Crystal, System, Theory, Remark, Result
α-cristobalite SiO2(101) with 4.9 single silanols per nm², "etch step (*O)3Si(OH) + HF(g) + HF(g) → (*O)3SiF + HF(g) + H2O(g) (HF replacing OH, with a second HF as the proton's relay), 1.63 nm² cell", r²SCAN+rVV10, not checked against measurements, "E_ads of both molecules together before reaction (negative if bound) -1.17 eV; E_rxn, isolated reactants to isolated products -0.34 eV; ΔE from separated reactants to adsorbed products, prior to desorption -1.76 eV; energy to desorb both gaseous products 1.42 eV"
two-terminal structure with fcc Cu(111) leads joined by a bcc Mo(110) film of 2 atomic layers, "bottom-up layer order, 10:8:10 surface meshes in the common cell, largest strain 1.1%, in-plane misorientation of close-packed rows 6° between layers 1 and 2 and 6° between layers 2 and 3, twinned electrodes", r²SCAN, an idealized interface, vertical distance between the facing atomic planes of Mo and the Cu above it 2.26 Å; shortest molybdenum–copper distance between the molybdenum and the copper on top of it 2.63 Å
"a 6-atom Bi cluster on bare tetragonal W2N(001), of the β-Mo2N type", lowest heaped or upright form, PBEsol, "the surface is metastable, as it has a lower form", "shortest intracluster Bi–Bi distance 2.86 Å; shortest distance to a surface W atom 2.93 Å; total Bader charge of the cluster -0.70 e; total Hirshfeld spin moment of the cluster 0.0 Bohr magnetons; adhesion energy of the cluster to the support, without cluster relaxation energy (positive = attractive) 14.30 eV"
the aqueous cleavage of the Ge-H bond of GeH(GeH3)2-H (a cluster model of germanium) by HF, "1 further explicit water, etchant at 1 mol/L, direct path with no adduct", r²SCAN-D4/SMD//B3LYP-D4, this method missed its lab check; ωB97M-V's barriers for Ge and SiGe are far above those from measured etch rates, "ΔG‡(25 °C, largest rise from reactants or any earlier minimum) 159.7 kJ/mol; base-10 logarithm of the per-bond Eyring rate in s⁻¹ at 25 °C and an etchant concentration of 1 mol L⁻¹ -15.2"
amorphous indium gallium zinc oxide with an atomic ratio of In:Ga:Zn = 2:3:1, "O atom (bonded to 1 In and 2 Ga; 2.85 Å from the defect) at interstitial H (charge -1; as H on metal; nearest metals Ga at 1.8 Å, In at 2.0 Å, Ga at 2.8 Å, Ga at 3.0 Å and Ga at 3.2 Å)", HSE06 on r²SCAN geometries, such values missed their lab check; a learned potential made the glass; usually not the lowest form at this charge, C_Q (e²qQ/h) of ¹⁷O 6.59 MHz
"the aqueous conversion of [Mg(HO2)(OH)(H2O)3] (trigonal bipyramidal, singlet, ligand bound by 1 O, protonated at O) to [Mg(HO2)(OH)(H2O)2] (trigonal bipyramidal, singlet, ligand bound by 1 O and 1 OH, protonated at coordinated O)", "balanced by liquid water; ligand, in any protonation state: peroxide", PBE0-D3(BJ)/SMD//B3LYP-D4 with no outer waters, not checked against measurements, change in standard Gibbs free energy at 25 °C 1.2 kJ/mol
amorphous InGaZnO4 (cooled at 270 K/ps), "In atom (bonded to 5 O; to 6 O without the defect; 2.54 Å from the defect) at an O vacancy holding one H (charge +1; as H on metal; the missing O was bonded to 2 In and 2 Ga; nearest metals Ga at 1.8 Å, In at 2.1 Å, Ga at 2.3 Å, In at 2.5 Å and In at 3.6 Å)", LAK on r²SCAN geometries, "such values missed their lab check, which had only other elements; a learned potential made the glass", quadrupole coupling constant C_Q of ¹¹⁵In -183 MHz
amorphous HfO₂ with 6.7 OH/nm², "reaction O-H* + Ru(cymene)(chd) → O-Ru(chd)(cymene·H)* (Ru(cymene)(chd) = (1,3-cyclohexadiene)(p-cymene)ruthenium), cell footprint 1.19 nm²", r²SCAN+rVV10, not checked against measurements; one patch of a glass that a learned potential made, energy of the adsorbed products relative to the separated reactants -0.30 eV
"Mo(NMe2)4 adsorbed on Si(100)-(2×1), with one OH and one H on each dimer, and every OH on the same side of the row", "coverage 0.85 per nm², intact", r²SCAN+rVV10, "the gap nearly closes, so it's sensitive to the cell and method", shortest H···N hydrogen-bond distance (surface O-H donor) 1.63 Å; maximum adsorption-induced Mo–N bond length change 0.054 Å; maximum adsorption-induced C–N bond length change 0.013 Å
reaction AlH(N(CH3)2)2* → AlH(N(CH3)2)* + N(CH3)2* on Al/Rh-terminated RhAl(110), -, rev-vdW-DF2, this method missed its lab check, E_a from the adsorbed reactant 0.90 eV; transition-state energy referenced to the vapour-phase reactant -2.45 eV
solid Zn(C11H22N2OPS)2 (C11H22N2OPS has SMILES CC(C)P([S-])(=NC(=O)N1CCCC1)C(C)C), "molecular solid, space group: P-1, formula units per primitive cell: 2", rev-vdW-DF2, -, average length of the Zn–O bonds 1.984 Å; average length of the Zn–S bonds 2.315 Å; intermolecular d_min(S···H) 2.73 Å; intermolecular d_min(C···H) 2.65 Å; intermolecular d_min(N···H) 2.59 Å
amorphous indium gallium zinc oxide with an atomic ratio of In:Ga:Zn = 1:1:4, "O atom (bonded to 1 In and 3 Zn; 3.30 Å from the defect) at an O vacancy holding one H (charge +1; as H on metal; the missing O was bonded to 1 In, 1 Ga and 1 Zn; nearest metals In at 1.8 Å, Zn at 2.5 Å, Ga at 2.6 Å, In at 3.2 Å and Zn at 3.4 Å)", HSE06 on r²SCAN geometries, "such values missed their lab check; a learned potential made the glass; the sign means little, as η is near 1", C_Q (e²qQ/h) of ¹⁷O 1.35 MHz
AlN, "defect pair of nitrogen-site oxygen and nitrogen-site carbon, global-minimum configuration found for each charge state", HSE06, not checked against measurements, "defect relaxation volume for q = 0 3.1 Å3; rate of change of formation energy with (001) in-plane biaxial tensile strain at charge 0 -77 meV/%; strain derivative of the defect formation energy for uniaxial stress along [100] (tensile strain positive), charge state 0, minimum over defect orientations -30 meV/%; rate of change of the formation energy with uniaxial-stress tensile strain along [100], q = 0, highest value over orientations -21 meV/%"
"dissociative attachment of a free electron to SnFI₃ (gas phase, products SnI₃⁻ and F)", -, r²SCAN-D4//ωB97X-D3(BJ), not checked against measurements, thermodynamic energy threshold E_thr at 0 K 0.62 eV
scission of surface-bound CH₃C(CH)CH into surface-bound CH₃CCH and CH on the Al/Ni termination of NiAl(110), -, harmonic transition-state theory on optB88-vdW//rev-vdW-DF2, the same calculation in rev-vdW-DF2 missed its lab check on barriers, "log10 of the forward rate constant in s⁻¹ at 200 °C 1.7; log10 of the forward rate constant in s⁻¹ at 300 °C 3.6; log10 of the forward rate constant in s⁻¹ at 400 °C 5.0; log₁₀(k_−1/s⁻¹), reverse step, per site with θ = 1 for each reacting adsorbate, T = 300 °C 4.2"
non-crystalline In-Ga oxide of metal composition In:Ga = 1:1, "O atom (neighbours Ga at 2.01 Å (which has 5 O), In at 2.19 Å (5 O), In at 2.21 Å (6 O), Ga at 2.31 Å (4 O); 2.3 Å from the defect) at an O vacancy holding one H (charge +1; as H on metal; the missing O was bonded to 3 In and 1 Ga; nearest metals Ga at 1.8 Å, In at 2.3 Å, In at 2.4 Å, Ga at 3.2 Å and In at 3.3 Å)", HSE06 on r²SCAN geometries, such values missed their lab check; a learned potential made the glass, C_Q (e²qQ/h) of ¹⁷O 3.51 MHz; asymmetry parameter of the nuclear quadrupole interaction 0.83
gas-phase dissociation InMe2(PH3) → InMe(PH3) + CH3, -, B2GP-PLYP-D3(BJ)//ωB97X-D3(BJ), not checked against measurements, bond dissociation energy (BDE) at 0 K 1.08 eV
"Pca21-phase HfO₂ in which Zr fills adjacent cation planes normal to a in turn, on 50% of the cation sites", "zero stress, Hf₁₆Zr₁₆O₆₄ supercell, homogeneous switching with the polar and spacer layers exchanging roles", HSE06 on r²SCAN+rVV10 geometries, another path to the same state is lower, computed band gap (at the transition state) 6.30 eV
amorphous indium gallium zinc oxide with an atomic ratio of In:Ga:Zn = 2:1:1, "O atom (bonded to 1 In, 1 Ga and 2 Zn; 3.24 Å from the defect) at an O vacancy (charge +2; the missing O was bonded to 1 In and 2 Ga; nearest metals In at 2.0 Å, Ga at 2.6 Å, Ga at 2.7 Å, Zn at 3.1 Å and Zn at 3.3 Å)", r²SCAN, such values missed their lab check; a learned potential made the glass, C_Q (e²qQ/h) of ¹⁷O 2.62 MHz; asymmetry parameter of the nuclear quadrupole interaction 0.38
additional O atom in a-Ti₄₂Si₈N₅₀, "in one cell, at the most stable site, with nearby atoms Si 1.66, Ti 1.91, Ti 2.32 Å away, without zero-point energy", RPBE on rescaled r²SCAN geometries, not checked against measurements; a learned potential made the glass, ΔE_sol per atom from triplet O₂(g) at the lowest-energy site -3.82 eV
wurtzite GaN doped with 16.7% Sb on the cation sites, "σ = 0, single SQS configuration, Ga₄₀Sb₈N₄₈", LDA, "not checked against measurements; the gap is narrow, which makes responses unsure", "low-frequency dielectric constant for E ⊥ c, clamped cell 19.38; clamped static relative permittivity along the c axis 21.41"
hydroxylated α-Al₂O₃(0001) at 15.3 bridging OH per 100 Å² after adsorbing 1.5 HF per 100 Å², simulation cell with a 1.37 nm² cross-section parallel to the surface, r²SCAN+rVV10, "a rebuilt layer, which a real surface needn't reach", "n_bb,broken per simulation cell 4"
O vacancy near the SiO₂/polar-GaN interfaces, "a-SiO₂/GaN(0001) Ga-face, interface 1, 0.7 Å into the a-SiO₂, site bonded to 2 Ga and 1 Si", HSE06, one site in one model; one charge is only metastable; includes a wider rearrangement of the stack; this method missed its lab check; includes rebonding, defect level above the GaN VBM for a change of charge from -2 to -1 with atoms frozen in the initial-state geometry 2.19 eV; Franck-Condon relaxation energy in charge state -1 after the vertical transition from -2 1.69 eV; configuration coordinate displacement ΔQ for the -1/-2 transition 16.0 amu^½ Å
"initially bare Mo(110), after adsorbing 7.2 N per nm²", 0.84 nm² cell, RPBE//r²SCAN+rVV10, r2SCAN+rVV10 missed its lab check on level shifts, work function 4.91 eV; ΔWF vs. unmodified surface 0.53 eV
Al/Ru-terminated RuAl(110) with one outermost Al atom replaced by Si, -, r²SCAN+rVV10 on rescaled rev-vdW-DF2 geometries, the same calculation in rev-vdW-DF2 missed its lab check on pure metals; the slab may have a lower magnetic state, "E_sub (Si replacing Al, solid Si and Al as references) -0.50 eV; E_segr from a like site at 4.2 Å depth to this site (negative if exothermic) -0.08 eV"
otherwise adsorbate-free GaN(11-20) surface, "reaction NH3(g) + C2H5* → NH2* + C2H6(g) (exchange with a surface group; the molecule's H atom bonds to the surface group's C atom, and the rest of the molecule stays on the surface) at a surface Ga atom, with an H-terminated N neighbour, 1.14 nm² supercell", transition-state theory on ωB97M-V//r²SCAN+rVV10, not checked against measurements, "log₁₀ of the rate of crossing the barrier from the gas, per free site, in s⁻¹, at p = 1 Torr and T = 700 °C -0.8; log₁₀ of the rate of crossing the barrier from the gas, per free site, in s⁻¹, at p = 1 Torr and T = 900 °C -0.2; log₁₀ of the rate of crossing the barrier from the gas, per free site, in s⁻¹, at p = 1 Torr and T = 1100 °C 0.2; log10 of the rate coefficient in s⁻¹ for crossing the barrier out of the adsorbed state at 700 °C 3.0; log10 of the rate coefficient in s⁻¹ for crossing the barrier out of the adsorbed state at 900 °C 4.6; log10 of the rate coefficient in s⁻¹ for crossing the barrier out of the adsorbed state at 1100 °C 5.8"
"single Cr atom on bicrystalline freestanding monolayer h-BN, 21.8° tilt boundary, 5-7 ring structure with B-B bonds", -, HSE06+rVV10 on r²SCAN+rVV10 geometries, not checked against measurements; assumes that the spin changes freely, "through-layer migration barrier for an atom landing on the upper face, relative to its landing site 3.46 eV; through-layer migration barrier for an atom landing on the lower face, relative to its landing site 3.30 eV"
gaseous Br2⁻, "doublet, anion of: bromine", ωB97X-D3(BJ), -, internuclear separation R(Br–Br) 2.833 Å
Σ17 (223) twin boundary in B20 CoSi, -, r²SCAN, not checked against measurements, perfect-crystal cleavage energy for the planes of the boundary 4.90 J m-2
amorphous In-Ga-Zn oxide (In:Ga:Zn = 4:2:3), "Zn atom (bonded to 4 O at 1.95 to 2.02 Å), defect-free, quenched sample 5", r²SCAN, such values missed their lab check; a learned potential made the glass, ⁶⁷Zn NQCC (C_Q) 19.0 MHz; asymmetry parameter of the nuclear quadrupole interaction 0.51
gaseous Ga(NEt2)3, name: tris(diethylamido)gallium, binary-encounter-Bethe (BEB) theory on Hartree-Fock orbitals with an ωB97M-V threshold, not checked against measurements, peak total electron-impact ionisation cross-section 41.0 Å²; electron energy at the ionization cross section maximum 77 eV
gaseous Pt(OAc), name: (acetato)platinum, binary-encounter-Bethe (BEB) theory on Hartree-Fock orbitals with an ωB97M-V threshold, not checked against measurements; its ionization threshold is unsure; Hartree-Fock's electronic state may differ from DFT's, 70 eV total electron ionisation (EI) cross-section 13.3 Å²; 100 eV total electron ionisation (EI) cross-section 13.3 Å²; 200 eV total electron ionisation (EI) cross-section 11.1 Å²; 500 eV total electron ionisation (EI) cross-section 6.82 Å²; 1000 eV total electron ionisation (EI) cross-section 4.21 Å²